Simulation summary

amorphous SiO2 with an OH coverage of 4.1 nm⁻², etch step (*O)2SiF2 + HF(g) → (*O)SiF3 + *OH (HF breaking the Si-O back bond, with a neighbouring group of the surface as the proton's relay; once the site has reacted with 1 HF), one Si at the site coordinated before the step to F at 1.57 and 1.58 Å and O at 1.59 and 1.61 Å, 1.45 nm² simulation cell by RPBE//r2SCAN+rVV10 (remark: r2SCAN+rVV10 missed its lab check on barriers; a lower path may exist; one patch of a glass that a learned potential made; one site of one small amorphous model; the surface is metastable, as it has a lower form) → intrinsic activation energy (relative to the adsorbed reactant) 2.09 eV, TS energy relative to separated reactants 1.81 eV, reverse barrier 1.78 eV
TiSi2 thermal ALD with sequential TiBr4 and SiH3N(CH3)2 pulses on Si-terminated C54-type TiSi2(111), doses: 10 Pa for 2 s then 100 Pa for 10 s, with 5 s purges by a mean-field microkinetic model on optB88-vdW//rev-vdW-DF2 (worse than guessing on published processes) (remark: this model missed its lab check; some by-products' volatility is assumed; saturation is unsure, as dense layers rebuild the surface; no growth of TiSi2, with solid C favoured; that may be false, as this functional puts deposition too far uphill) → net Si GPC at 300 °C 0.069 atoms/nm², net Ti GPC at 300 °C 0.034 atoms/nm², net Si GPC at 400 °C 0.25 atoms/nm², net Ti GPC at 400 °C 0.12 atoms/nm²